orthorhombic Ca1 Cu2 Pb1 Te3 (space group Pnma, #62); r2SCAN+rVV10 (remark: without LO-TO splitting); highest optical phonon frequency at Γ 213 1/cm
rhombohedral Li1 Lu1 O6 Ti2 (space group R3, #146); HSE06 hybrid DFT (remark: without LO-TO splitting); highest optical phonon frequency at Γ 735 1/cm